- OH-terminated amorphous SiO2 (4.1 OH nm⁻²), reaction [CH3O3S]* + Ru(tmm)(CO)3 → [CH3O3S]Ru(tmm)(CO)2* + CO (Ru(tmm)(CO)3 = tricarbonyl(trimethylenemethane)ruthenium) at a full inhibitor layer of methanesulfonic acid (bound by MeSO3H + OH* → CH3SO3* + H2O; 3.4 per nm²), simulation cell cross-section 1.45 nm²: HSE06-D3(BJ)//r²SCAN+rVV10 (remark: not checked against measurements; from a constrained structure, not a true saddle; one patch of a glass that a learned potential made; the slab has a lower form) ETS relative to the separated reactants 1.78 eV, activation barrier from the adsorbed state 2.47 eV